First-principles data

r²SCAN+rVV10 gives O3 Sc1 V1 (Pnma) (remark: the magnetic order is undecided) a maximum magnetic moment on an individual atom of 1.48 μB, a net magnetization of 0.46 T and an energy of the lowest non-ferromagnetic order relative to the ferromagnetic state of 0.0 meV per magnetic atom.
r²SCAN+rVV10 gives Ag2 Se3 Zr1 (C2/m) a volume of 22.1 Å³ per atom.
PBEsol+DMFT at 600 K with a fixed double counting, paramagnetic gives Li5 Mn3 P4 (P-42m) (double counting: fixed, kelvin: 600) a charge gap of the paramagnetic DMFT solution of 0.0 eV, a maximum persistent local moment μ_loc (one Cartesian component, paramagnetic DMFT) of 3.6 μB and a max. local √⟨m_z²⟩ (DMFT) of 3.77 μB.
r²SCAN+rVV10 gives CsHg2Cl3 (P4/mmm) a crystallographic density Dx of 5.20 g/cm³, a signed distance to the hull of all other phases (positive above) of 124 meV per atom and an atomisation energy per atom of 2.18 eV per atom.
PBEsol+U+V (U and V by linear response) gives Co1 Dy2 O6 Ru1 (P21/c) (element: Co) (remark: 4f moments left out) a maximum local magnetic moment (PBEsol+U+V) of 2.59 μB.
r²SCAN+rVV10 gives Cl2 I1 O3 Y3 (C2/m) a volume of 20.8 Å³ per atom.
RPBE gives Ga1 Ge2 Li4 Ni3 (R3m) (compare: mixture) a V0 (RPBE) of 13.23 Å³ per atom and an E_form (GGA-RPBE) of -0.348 eV per atom.
r2SCAN meta-GGA gives La2MgCu2 (P4/mbm) a magnetic moment per atom of 0.00 μ_B/atom.